DFT results

disilicon dinitride oxide, recoiling O atom, single 22.6 eV recoil event, 200-atom sinoite supercell with a > b > c at 0 K, struck atom 2-fold coordinated by Si, momentum along [-0.39 1 -0.21], at 48° to the direction of a bonded atom, initial line of flight passing 0.6 Å from the N atom 2.6 Å ahead; r²SCAN molecular dynamics; final number of nitrogen vacancies (V_N): 0.00; final number of oxygen vacancies (V_O): 1; final number of silicon vacancies (V_Si): 0.00; total number of atoms left in interstitial, off-lattice or antisite positions: 1; number of atoms relocated to another lattice site of their own species: 0.00; final PKA displacement: 5.9 Å